An interstitial copper atom (Cu$_\text{i}$) in Si$_2$CN$_4$ (space group Aea2, No. 41) was studied in HSE06 (remark: a lower state may be missing; less sure for a partly filled d or f shell; the host's gap may be too narrow; this method missed its lab check), where its (2+/+) thermodynamic transition level above the valence band edge equals 0.40 eV, its (2+/+) thermodynamic transition level below the conduction band edge equals 5.38 eV, its (+/-) thermodynamic transition level above the valence band edge equals 3.82 eV and its (+/-) thermodynamic transition level below the conduction band edge equals 1.96 eV.
Within r2SCAN+rVV10 on r2SCAN geometries, an extra Ag atom in amorphous sp²-bonded BN (mean over cells' lowest sites) (remark: not checked against measurements; the glass is a bond-switching model; the guest binds to a flaw of the glass in some cells; charge or spin leaves the guest in some cells; a charge between them is left out, as it didn't stay on the guest) is found to have a (+/-) thermodynamic transition level above the valence band edge of 1.69 eV.
F_S in free-standing monolayer 2H-MoS$_2$ under 2% biaxial tensile strain was studied in dielectric-dependent range-separated hybrid r2SCAN (remark: such values missed their lab check), where its (+/0) thermodynamic transition level above the valence band edge equals 1.11 eV, its donor ionization energy (+/0) equals 1.13 eV and its vacuum-aligned ε(+1/0) equals -5.40 eV.
A nitrogen–hydrogen defect pair (N$_\text{O}$–H$_\text{i}$) in beta-Ga$_2$O$_3$ (on the O site with 3 Ga neighbours at a mean 1.87 Å, net spin 1 μB at charge +1 and 0 μB at charge 0, in a metastable form at charge 0) was studied in HSE06 (remark: one charge is never the lowest (negative U)), where its (+/0) thermodynamic transition level above the valence band edge equals 2.61 eV and its donor ionization energy (+/0) equals 1.60 eV.
B on Si's site in Si2N2O (space group Cmc21) (net spin 1 μB at charge 0 and 0 μB at charge -1) was studied in DD-r2SCAN, where its acceptor ionization energy (0/-) equals 1.99 eV and its (0/-) thermodynamic transition level below the conduction band edge equals 6.06 eV.
Within DD-r2SCAN, a germanium–lithium defect pair (Ge$_\text{Al}$–Li$_\text{Al}$) in wurtzite AlN (in its lowest form at each charge) (remark: not checked against measurements) is found to have an acceptor ionization energy (0/-) of 1.90 eV, a pressure coefficient of the (0/-1) charge transition level with respect to the valence band edge of -2 meV/GPa and a pressure coefficient of E$_C$ − ε(0/-1) of 46 meV/GPa.
Within HISS, a carbon substitutional on silicon (C$_\text{Si}$) in beta-Si$_3$N$_4$ (net spin 0 μB at charge -2 and 1 μB at charge -3) (remark: one charge is never the lowest (negative U); this method missed its lab check) is found to have a (2-/3-) thermodynamic transition level above the valence band edge of 5.88 eV and a (2-/3-) thermodynamic transition level below the conduction band edge of 0.75 eV.
Within r2SCAN with HSE06 band edges, Mn on Ti's site in Pb2ZrTiO6 (space group R3m) (remark: less sure for a partly filled d or f shell; the host's gap is unsure; this method missed its lab check) is found to have a (-/2-) thermodynamic transition level above the valence band edge of 2.48 eV and a (-/2-) thermodynamic transition level below the conduction band edge of 1.39 eV.
Within HSE06, an iron substitutional on hafnium (Fe$_\text{Hf}$) in HfO$_2$ (space group Pca2$_1$, No. 29) (remark: less sure for a partly filled d or f shell; a charge may not be stable; the host's gap may be too narrow; this method missed its lab check) is found to have a (2-/4-) thermodynamic transition level above the valence band edge of 5.99 eV and a (2-/4-) thermodynamic transition level below the conduction band edge of 0.10 eV.
An interstitial ruthenium atom (Ru$_\text{i}$) in luzonite Ga$_3$AlAs$_4$ (an ordered alloy) was studied in HSE06 (remark: a lower state may be missing; less sure for a partly filled d or f shell; this method missed its lab check), where its (2+/+) thermodynamic transition level above the valence band edge equals 0.33 eV, its (2+/+) thermodynamic transition level below the conduction band edge equals 1.34 eV, its (+/0) thermodynamic transition level above the valence band edge equals 0.70 eV and its donor ionization energy (+/0) equals 0.97 eV.
Within r2SCAN, Ru on Ge's site in rutile GeO2 (space group P42/mnm) (net spin 3 μB at charge +1 and 2 μB at charge 0) (remark: this method missed its lab check) is found to have a (+/0) thermodynamic transition level above the valence band edge of 0.33 eV and a donor ionization energy (+/0) of 2.18 eV.
Within PBEsol on r2SCAN geometries, an Ga atom dissolved interstitially in amorphous HfO$_2$ (mean over cells' lowest sites) (remark: not checked against measurements; a learned potential made the glass; this method may prefer other sites) is found to have a (3+/+) thermodynamic transition level above the valence band edge of 2.48 eV.
Al on Mg's site next to N on O's site in MgO (space group Fm-3m) (in its lowest form at each charge) was studied in HSE06 (remark: not checked against measurements), where its (+/0) thermodynamic transition level above the valence band edge equals 1.76 eV, its pressure coefficient of the (+1/0) charge transition level with respect to the valence band edge equals -2 meV/GPa and its pressure coefficient of E$_C$ − ε(+1/0) equals 67 meV/GPa.
(Se_S–V_S) pair, both in one S plane, in free-standing trigonal-prismatic (2H) monolayer WS$_2$ was studied in HSE06 (remark: such values missed their lab check), where its acceptor ionization energy (0/-) equals 1.99 eV, its (0/-) thermodynamic transition level below the conduction band edge equals 0.37 eV and its vacuum-aligned ε(0/-1) equals -4.12 eV.
A palladium substitutional on gallium (Pd$_\text{Ga}$) in zinc blende GaAs (space group F$\bar{4}$3m, No. 216) (net spin 2 μB at charge +1 and 3 μB at charge 0) was studied in r2SCAN (remark: the spin is unsure; this method missed its lab check), where its (+/0) thermodynamic transition level above the valence band edge equals 0.07 eV and its donor ionization energy (+/0) equals 0.89 eV.
Within DD-RSH-CAM, vanadium (V, which isn't a vacancy) on Y's site in YAG (Y3Al5O12) (space group Ia-3d) (remark: less sure for a partly filled d or f shell; a charge may not be stable; the carriers may be the host's own; the host's gap may be too wide; this method missed its lab check) is found to have a (-/2-) thermodynamic transition level above the valence band edge of 7.96 eV and a (-/2-) thermodynamic transition level below the conduction band edge of 0.12 eV.